Calculated properties

Calculations on (CH3)2NNH2* → CH3N(CH2)NH2* + H* over Mo(110) carrying 1.1 PhMe/nm² (1.75 nm² cell) with r²SCAN+rVV10//rev-vdW-DF2 (remark: the same calculation in rev-vdW-DF2 missed its lab check on clean surfaces' barriers; the clean surface's cell may differ in width) yield a transition-state destabilisation relative to the clean surface, both energies referenced to the gas (positive = less stable) of 0.23 eV.
Calculations on the reaction Rh(cod)(Cp)* → Rh(Cp)* + cod* on Rh(111) precovered with 1.3 (Cp) per nm² (1.57 nm² cell, cod: 1,5-cyclooctadiene) with optB88-vdW//rev-vdW-DF2 (remark: the same calculation in rev-vdW-DF2 missed its lab check on clean surfaces' barriers; DFT didn't follow the whole path; the clean surface's value is doubtful) yield a transition-state destabilisation relative to the clean surface, both energies referenced to the gas (positive = less stable) of 0.22 eV.
Calculations on the reaction NH3* → NH2* + H* on Ru(10-15) precovered with 0.6 cymene per nm² (1.69 nm² cell, cymene: p-cymene) with r²SCAN+rVV10//rev-vdW-DF2 (remark: the same calculation in rev-vdW-DF2 missed its lab check on clean surfaces' barriers; the barrier may be too high, as the path starts above the reactants' lowest state; the search may have missed a lower arrangement of the layer; the clean surface's cell may differ in width) yield a transition-state destabilisation relative to the clean surface, both energies referenced to the gas (positive = less stable) of 0.20 eV.